{"compound": "tetragonal Ca2Mg2GeSi", "space_group": "P4mm", "method": "r²SCAN", "directionally averaged high-frequency permittivity": 15.48}